DFT results

HSE06 on r²SCAN geometries predicts that a Zn atom (with a share of the trapped electrons; neighbours O at 1.98, 2.05 and 2.07 Å; nearest metal In at 2.57 Å; 2.03 Å from the defect) at an O vacancy (charge 0; the missing O was bonded to 3 In and 1 Zn; nearest metals In at 1.7 Å, Zn at 2.0 Å, In at 2.5 Å, In at 2.9 Å and In at 2.9 Å) in low-density a-InGaZnO4 model with ρ = 5.53 g·cm⁻³ (remark: such values missed their lab check; a learned potential made the glass) has a ⁶⁷Zn quadrupole coupling C_Q (eQV_zz/h) of 17.5 MHz and an EFG asymmetry parameter η of 0.27.